Calculated properties

| Crystal | Space group | System | Theory | Remark | Result | experiment |
|---|---|---|---|---|---|---|
| ZnTe | F-43m | - | GGA-PBE | - | hole effective mass mh* harmonically averaged over directions 0.179 m0 | hole mass 0.68 m_e (zincblende, 300 K) |
| InGaSb₂ | P3m1, No. 156 | under 1.5 GPa | GGA-PBEsol | without LO-TO splitting | ω_max(Γ) 214 1/cm | - |
| MnFeCoAl | F4̄3m, No. 216 | - | revPBE | - | DOS near EF (about ±0.2 eV) 0.993 states/eV per atom; mean magnitude of the group velocity on the Fermi surface 0.963 10⁵ m/s; near-EF spin polarization 96.79 %; maximum spin magnetic moment on a single atom 2.345 μ_B | - |
| Na₂Zn₂O₃ | P4₃2₁2, No. 96 | - | LDA | - | theoretical minimum direct band gap 1.222 eV | - |
| TiMoRu₂ | P4/mmm, No. 123 | - | MACE-MPA-0 (machine-learned potential) | - | lowest zone-center optical phonon frequency (negative if imaginary) 106.5 1/cm | - |
| Sn3ZnO4 | Pmm2 | - | PBE+D3(BJ) | - | electron effective mass m* 0.48 m0 | - |
| AuLi₇O₄ | R3̄m, No. 166 | under 8 GPa | GGA-PBE | - | ΔV/V0 -11.38 % | - |
| SmZnSi | P4/nmm, No. 129 | uniaxial strain ∥ [100]: -4.5% | SevenNet-0 (machine-learned potential) | - | E_strained − E_unstrained 6.827 meV per atom; σ_uniaxial (tensile > 0) -2.387 GPa | - |
| aluminium trichloride (AlCl₃) | C2/m, No. 12 | -2.4% biaxial strain parallel to (001) | LDA | - | electron effective mass m* 0.90 m0 | - |
| Mn₃CoSi₄ | R3, No. 146 | uniaxial strain ∥ [0001]: -3% | r²SCAN | - | theoretical bandgap energy 0.0 eV | - |
| zirconium(IV) oxide (ZrO₂) | P4₂/nmc, No. 137 | under 2.5 GPa | GGA-PBEsol | - | lattice parameter a 3.564 Å; c 5.134 Å; crystal density 6.275 g cm⁻³; mean nearest-neighbor separation 2.068 Å; shortest Zr–neighbor distance in the first coordination shell 2.068 Å; distance from Zr to its farthest first-shell neighbor 2.068 Å | ZrO2 (tetragonal, P42/nmc) at ambient pressure: a = 5.11 Å (face-centred fluorite-type cell), density 6.1 g/cm³ (high-temperature form) |
| Pb₃Ti₂SnO₉ | P4mm, No. 99 | - | GGA-PBE | - | electron effective mass m* 0.78 m0 | - |
| SrCdPF | P4/nmm, No. 129 | constrained to the BaCdPF lattice | GGA-PBE | without LO-TO splitting | ω_max(Γ) 268 1/cm | - |
| ScGaAlN₃ | I4mm, No. 107 | -1% biaxial strain parallel to (001) | LDA | - | mean atomic volume 9 Å³ per atom | - |
| α-ruthenium tetraphosphide | P2₁/c, No. 14 | - | GGA-PBE | doubtful | electron effective mass m* 0.60 m0 | - |
| SnSi3Ge4 | P1 | Cm order with 42% unlike pairs | r²SCAN | - | lattice parameter a 4.002 Å; lattice parameter b 6.934 Å; c 7.726 Å; crystal density 4.460 g cm⁻³; mean nearest-neighbor separation 2.426 Å | - |